DFT results

compound & space group & case & functional & remark & result \\
\hline
MnNiS4 & C2/m & sheet, 1 layer & rVV10 & doubtful & spin polarization near E_F -33.09 % \\
Hf3PdNi2Al3(10-10) & P-62m & t_film = 18.0 Å & r²SCAN+rVV10 & - & workfunction 4.07 eV \\
Sr3Ga2O6 & I4/mmm & - & PBEsol & - & hole effective mass (harmonic mean over directions) 1.074 m_e; Voigt–Reuss–Hill shear modulus 57.00 GPa; VRH-averaged elastic modulus E 148.0 GPa; elastic stiffness coefficient c11 179.1 GPa; elastic stiffness coefficient c12 136.5 GPa \\
ordered Zr0.75Ti0.25As & P3m1 & V_As⁰ center (site 2 of 4), 32-site supercell, all Δμ = 0 relative to the elemental phases & PBEsol & - & energy of formation 3.88 eV \\
In2GaAs3 & R3 & Hf_In center (site 2 of 2), sublattice concentration 1/8 & r2SCAN & - & a 7.319 Å; length of lattice vector c 20.67 Å; average distance from the dopant site to its 4 nearest neighbors 2.600 Å; lattice volume change on a per-atom basis 0.534 % \\
Ga5Al2As4Sb3 & Cm & - & r2SCAN & - & a 7.207 Å; cell length b 4.155 Å; length of lattice vector c 23.92 Å \\
Y2Sc2AlN5(1 1 0) & C2/m & t_film = 12.1 Å & r2SCAN & - & ionisation energy 3.01 eV \\
ZrAu & P4/mmm & Pt substituting for Au, 1 in 16 & HSE06 & - & density of electronic states g(E) within roughly 0.4 eV on either side of the Fermi level 0.854 states/eV per atom \\